When the gas-phase electron-impact dissociative ionization SiCl2I2 + e⁻ → I⁺ + SiCl2I + 2e⁻ is calculated with B2GP-PLYP-D3(BJ)//ωB97X-D3(BJ) (remark: not checked against measurements), the reaction threshold energy from thermochemistry at 0 K is 13.24 eV. When interstitial Hf (charge +4; 1.4 Å into the amorphous SiO2 from the interface; nearest its centre are Hf at 0.0 Å, O at 1.9 Å and O at 2.0 Å) in a stack of monoclinic HfO2(001) on amorphous SiO2 is calculated with PBEsol on HSE06 geometries (remark: atoms' shifts narrowly missed their lab check; one small model of the interface; includes a wider rearrangement of the stack; atoms move off their sites), the defect-induced initial-state O 1s core-level shift for one atom 3.3 Å from the defect center is 1.52 eV, the defect-induced initial-state Si 2p core-level shift for one atom 3.3 Å from the defect center is 1.13 eV, the defect-induced initial-state Hf 4f core-level shift for one atom 3.3 Å from the defect center is 1.06 eV, the defect-induced initial-state Hf 4f core-level shift for one atom 3.5 Å from the defect center is 1.40 eV, the defect-induced initial-state Si 2p core-level shift for one atom 3.5 Å from the defect center is 1.51 eV and the defect-induced initial-state Si 2p core-level shift for one atom 3.6 Å from the defect center is 1.01 eV. We ran ωB97M(2) with measured sublimation enthalpies on the reaction Ru(C2H5)Cp(CO)2(g) + CH3OH(g) → Ru(s) + 7/2 C2H4(g) + 3 CO(g) (remark: the same calculation in ωB97M-V missed its lab check) and found that its enthalpy change of the reaction at 298 K is 3.28 eV. When the O vacancy in α-gallium oxide (neutral defect, directionally averaged) is calculated with PBEsol (partly with r2SCAN force constants) + T-matrix and Boltzmann transport (remark: the same calculation in r2SCAN missed its lab check; may not be converged in the phonon mesh; the change in the bonds probably reaches beyond the atoms calculated; a lower structure may have been missed; this charge state may not be the stable one), the lattice heat conductivity for 1 × 10¹⁷ defects per cubic centimetre at 300 K is 15.2 W/m-K, the lattice thermal conductivity at 300 K for a defect concentration of 1 × 10¹⁸ cm⁻³ is 15.2 W/m-K, the phonon contribution to the thermal conductivity at 300 K with 1 × 10¹⁹ defects per cm³ is 15.0 W/m-K, the k_ph (300 K, defect conc. 1e20 cm⁻³) is 13.5 W/m-K and the κ_L at 300 K with 1 × 10²¹ defects/cm³ is 8.15 W/m-K. When Zr_In in zinc-blende indium phosphide (defects of charge +1, ignoring scattering from mobile carriers) is calculated with r2SCAN + T-matrix and Boltzmann transport (remark: this method missed its lab check on dopants that give free carriers; the defect's scattering is probably a little low), the lattice heat conductivity for 1 × 10¹⁷ defects per cubic centimetre at 300 K is 64.1 W/m-K, the lattice thermal conductivity at 300 K for a defect concentration of 1 × 10¹⁸ cm⁻³ is 63.0 W/m-K, the phonon contribution to the thermal conductivity at 300 K with 1 × 10¹⁹ defects per cm³ is 54.6 W/m-K, the k_ph (300 K, defect conc. 1e20 cm⁻³) is 30.6 W/m-K and the κ_L at 300 K with 1 × 10²¹ defects/cm³ is 13.1 W/m-K. We ran PBE0-D3(BJ) on gaseous SiMe3(NHiPr) and found that its molecular dipole is 0.44 D, its highest occupied molecular orbital eigenvalue, ε_HOMO is -6.34 eV, its calculated H-L gap is 6.08 eV, its zero-point vibrational correction is 580.8 kJ/mol, its standard-state entropy at 298 K is 464 J/(mol K) and its strongest infrared absorption peak, harmonic wavenumber is 850 cm^-1. When the band of the antisymmetric Si-H stretch of SiH3 bonded to Si (2 modes per cell) at the reacting site after the step Si2H6(g) → Si2H5* + H* (at the two atoms of one dimer (bare Si and bare Si)) on otherwise hydrogen-saturated 2×1 silicon (001) surface (2.4 nm² surface cell) is calculated with rev-vdW-DF2 (remark: not checked against measurements; the product may have lower forms), the IR intensity per cell from the dynamic dipole normal to the surface is 63 km/mol. We ran PBEsol on Mo3NiB3 (space group No. 63) (r2SCAN-optimized geometry with lattice parameters a < b < c) and found that its ρλ along the a axis at constant λ is 15.5 ×10⁻¹⁶ Ω m², its ρ₀λ product along b (constant mean free path approximation) is 13.3 ×10⁻¹⁶ Ω m², its resistivity–mean free path product for transport along c, constant-λ approximation is 14.6 ×10⁻¹⁶ Ω m² and its product of bulk resistivity and electron mean free path ρ_0λ (constant λ, conductivity averaged over directions) is 14.4 ×10⁻¹⁶ Ω m². When the gas-phase reaction Sc(OMe)3 + H2O → Sc(OH)(OMe)2 + MeOH is calculated with CCSD(T)//PBE0-D3(BJ) (remark: not checked against measurements), the heat of reaction at 298 K (ΔH, negative if exothermic) is 9.3 kJ/mol. We ran r2SCAN+rVV10 on the etch step *Al + *OH + HCl(g) → *Al-Cl + H2O(g) (HCl turning OH into H2O) on OH/H-terminated AlN(10-10) (one OH per surface Al, one H per surface N) (cell area 0.93 nm²) (remark: the saddle covers only a later part of the step; the surface is metastable, as it has a lower form; charges from the smooth valence density) and found that its transition-state Bader charge q of the reacting aluminum atom is 2.42 e, its transition-state Bader charge q of the reacting oxygen atom is -1.39 e, its transition-state Bader charge q of the reacting chlorine atom is -0.82 e and its transition-state Bader charge q of the reacting hydrogen atom is 0.66 e. We ran r²SCAN on an O atom (bonded to 1 In and 3 Zn; 2.82 Å from the defect) at interstitial H (charge +1; as a hydroxyl; nearest metals Zn at 2.4 Å, Zn at 2.4 Å, Zn at 2.4 Å, Ga at 2.4 Å and In at 2.7 Å) in amorphous InGaZnO4 of low density (5.53 g/cm³) (remark: such values missed their lab check; a learned potential made the glass) and found that its ¹⁷O quadrupole coupling constant (C_Q) is 3.56 MHz and its η_Q is 0.55. When c-[CCCH2CH2CCHCHCH2]* + O* → c-[CCCH2CHCCHCHCH2]* + OH* on Rh(211) is calculated with harmonic transition-state theory on rev-vdW-DF2 (remark: this method missed its lab check on barriers), the log10 of the forward rate constant in site⁻¹ s⁻¹ at 200 °C and unit coverages is 1.2, the log10 of the forward rate constant in site⁻¹ s⁻¹ at 300 °C and unit coverages is 3.2, the log10 of the forward rate constant in site⁻¹ s⁻¹ at 400 °C and unit coverages is 4.7 and the log10 of the reverse reaction rate per site in s⁻¹ at unit coverages and 300 °C is 0.7. We ran r2SCAN+rVV10 on the reaction Si-O + HCl → Si-Cl + H-O of one molecule with one Si-O bond in fluorosilicate glass (SiOF) with 7% F (modelled as Si36F8O68) (at one 1.62 Å bond picked as typical, with the attacked Si bonded to 4 O, and the leaving O to 2 Si at an angle of 142° to the bond) (remark: this method missed its lab check on reaction energies; the glass is a bond-switching model) and found that its Δ_rE relative to the infinitely separated molecule and glass, negative if exoergic is 0.98 eV. We ran r²SCAN on an O atom (bonded to 2 In and 1 Zn at 2.02 to 2.22 Å) in amorphous In-Zn-O with In:Zn = 1:1 (pristine structure from quench run 3) (remark: such values missed their lab check; a learned potential made the glass) and found that its ¹⁷O quadrupole coupling constant (C_Q) is 2.21 MHz and its η_Q is 0.88. When SiCl* on Si-terminated CoSi2(111) is calculated with RPBE//rev-vdW-DF2 (remark: the same calculation in rev-vdW-DF2 missed its lab check), the E_f [SiH4(g)/HCl(g)/H2(g) reference] is -1.19 eV. We ran ωB97M-V//r2SCAN+rVV10 on HfBr4 on CH3-passivated amorphous SiO2 with 4.1 Si-bound CH3 groups per square nanometre (undissociated, 0.69 molecules/nm²) (remark: not checked against measurements; one small patch, and a learned potential made the glass) and found that its binding energy to the surface (negative if bound) is -1.07 eV. When oxygen vacancy defect in an amorphous SiO2 capacitor with top and bottom Pt(111) electrodes (d = 1.5 Å from the electrode's outermost plane, interface 1, 2 Pt + 1 Si coordination, 9.9×10¹³ cm^-2) is calculated with r²SCAN (remark: one site in one model; includes a wider rearrangement of the stack; only its sign was checked against measurements), the electron barrier shift (positive for an increase in effective work function) is 0.07 eV. We ran r2SCAN+rVV10 on a top In atom (originally bonded to 3 O and 3 F) carrying 1 hfac (the surface has 1 F fewer) on fluorinated (111)-oriented slab of bixbyite In2O3 with 3.4 × 10¹⁴ fluorine atoms per cm² (1.78 nm² supercell) (remark: a state may be metastable) and found that its Bader atomic charge of In is 2.01 e, its sum of the Bader charges of the ligands is -0.78 e, its outward displacement Δz of the indium atom is 0.05 Å, its length of the shortest bond between In and a surface atom is 2.10 Å and its N_b(In–surface), remaining is 5. We ran r2SCAN+rVV10 on MoO2Cl2 on the fluorinated (001) surface of monoclinic HfO2 carrying 7.6 bridging F atoms per nm² (undissociated, 0.95 molecules/nm²) (remark: partly dissociated, with a bond stretched by over 18%; one of several forms of this termination; the surface is metastable, as it has a lower form) and found that its surface deformation energy is 1.38 eV, its adsorbate distortion energy is 2.03 eV, its interaction energy between the deformed adsorbate and the deformed surface is -5.63 eV, its nonlocal dispersion contribution to the adsorption energy is -0.51 eV, its ZPE change on adsorption is 0.04 eV and its ω_max of the adsorbate (harmonic) is 1045 cm^-1. When the aqueous conversion of [Hf(OH)4(H2O)2] and C5H8O2 into [Hf(C5H7O2)(OH)3(H2O)] with elimination of 2 H2O (ligand, in any protonation state: acetylacetonate) is calculated with PBE0-D3(BJ)/SMD//B3LYP-D4 with 12 explicit outer waters (remark: not checked against measurements, and ωB97M-V/SMD's mean absolute error on binding constants is 1.8 log units), the log K_eq at 25 °C is 9.8. When the gas-phase dissociative electron attachment e⁻ + SnMeBr3 → SnBr3⁻ + CH3 is calculated with ωB97M-V//ωB97X-D3(BJ) (remark: not checked against measurements), the reaction threshold energy from thermochemistry at 0 K is -1.22 eV. We ran r²SCAN on Ge on Ga's site near the interface of amorphous SiO2 on amorphous InGaZnO4 (2.5 Å into the amorphous InGaZnO4 from interface 1) (remark: one site in one model; shallow levels aren't counted) and found that its q for E_VBM ≤ E_F ≤ E_CBM in a-InGaZnO4 is 1 e. When Ge on N's site in wurtzite GaN (space group P63mc) (net spin 3 μB at charge +2 and 2 μB at charge +1, in a metastable form at charge +1) is calculated with HISS + one-dimensional multiphonon theory with HSE06 coupling (remark: such values missed their lab check badly, and real capture can be far faster), the σ_p(T = 300 K) for direct multiphonon capture of a hole at a defect of charge +1 is 4.9e-19 cm². We ran r²SCAN on an O atom (bonded to 2 Ga and 2 Zn; 3.99 Å from the defect) at interstitial H (charge -1; as a hydroxyl; nearest metals Ga at 2.4 Å, Zn at 2.5 Å, Zn at 2.5 Å, Zn at 2.6 Å and Zn at 3.0 Å) in amorphous Ga-Zn-O with Ga:Zn = 1:5 (remark: such values missed their lab check; a learned potential made the glass; it may ionize in a larger cell; metals trap two of the electrons, and in HSE06 such forms are almost never as stable as charge +1; includes a lasting rearrangement of the glass) and found that its ¹⁷O quadrupole coupling constant (C_Q) is -2.47 MHz and its η_Q is 0.56. We ran ωB97M(2)//PBE0-D3(BJ) on the gas-phase reaction GaCl2(OMe) → GaHCl2 + HCHO (remark: not checked against measurements) and found that its single-step barrier height in enthalpy at 298 K is 163.7 kJ/mol. We ran r2SCAN+rVV10 on Si dangling bond back-bonded to two N and one O near the Si2N2O/Si(001) interface (3.5 Å into the amorphous Si2N2O from interface 1, total charge 0, reaction: Si• + HCl → Si-Cl + H) (remark: one path at one site in one model; an end point may not be fully relaxed; more than one step, with one saddle converged; not checked against measurements) and found that its E_TS − E(DB⁰) − E(HCl, gas) is 0.97 eV. When initially clean RuAl(110) after adsorption of 16.0 S atoms per nm² (1.00 nm² supercell) is calculated with RPBE//r2SCAN+rVV10 (remark: a rebuilt layer, which a real surface needn't reach; r2SCAN+rVV10 missed its lab check on level shifts; r2SCAN+rVV10's magnetism here may be an artefact), the WF is 5.46 eV and the change in work function from the unmodified surface is 0.88 eV. We ran ωB97M-V//r2SCAN+rVV10 on the reaction N-MoF5* + N2H4 → N-MoF4(NHNH2)* + HF (co-reactant's ligand exchange; following N-H* + MoF6 → N-MoF5* + HF; the grafted Mo is bonded to one N of the surface; one surface proton has also moved) on β-Si3N4(0001) surface with 6.0 NH2/nm² and 6.0 NH/nm² (1.50 nm² supercell) (remark: not checked against measurements) and found that its reactant adsorption energy (negative if bound) is -0.80 eV and its energy of reaction from isolated reactants to isolated products, at the best site identified is 0.09 eV. We ran HSE06+rVV10 on r2SCAN+rVV10 geometries on Cu adatom on free-standing 1H-MoS2 monolayer with a MoS_3 vacancy cut from the upper face, one Mo removed with three of its S neighbours (remark: the same calculation in r2SCAN+rVV10 missed its lab check) and found that its maximum binding energy over all sites, relative to the free atom (positive = bound) is 3.72 eV and its most favorable site energy, adatom on the perfect sheet as reference is -2.35 eV. When gaseous Mo(NCMe) (name: (acetonitrile)molybdenum) is calculated with ωB97M-V//ωB97X-D3(BJ) (remark: not checked against measurements; a ground state's spin is unsure), the electron affinity (adiabatic) is 0.62 eV and the vertical detachment energy (VDE) of the anion is 0.65 eV. We ran PBE0-D3(BJ)/SMD//B3LYP-D4 on Si–Si oxidation by HO2⁻(aq) in silicon modeled as the SiH2(OH)-SiH3 cluster (multistep oxidation in 1 M etchant with 3 extra explicit solvent waters) (remark: this method missed its lab check) and found that its Gibbs free energy of association of the separated reactants into the reactant complex at 25 °C is -14.7 kJ/mol, its ΔG_TS1 relative to the sum of the isolated reactants (Si–O bond making, T = 25 °C) is 19.1 kJ/mol, its free energy of the adduct intermediate relative to the isolated reactants at 25 °C is -0.6 kJ/mol, its ΔG‡ of TS2 for Si–O formation with Si–Si cleavage, O–O cleavage and H transfer at 25 °C, measured from the separated reactants is 10.0 kJ/mol and its relative Gibbs energy of the post-reaction complex (25 °C, separated reactants as zero) is -519.9 kJ/mol. We ran r2SCAN-D4/SMD//B3LYP-D4 on the oxidation of the Ge–Si bond in the SiGe cluster model GeH2(OH)-SiH3 by HO2⁻ in water (multistep oxidation in 1 M etchant with 3 extra explicit solvent waters) (remark: this method missed its lab check; the change with temperature is unreliable; ωB97M-V's barriers for Ge and SiGe are far above those from measured etch rates) and found that its log10 of the Eyring rate constant per bond (s⁻¹) at 80 °C and 1 M etchant is 8.3.